NH3 adsorbed on bare Cu(110), coverage 0.93 per nm², intact
functional: RPBE
shortest interfacial N-Cu bond, adsorbate N to substrate Cu: 2.11 Å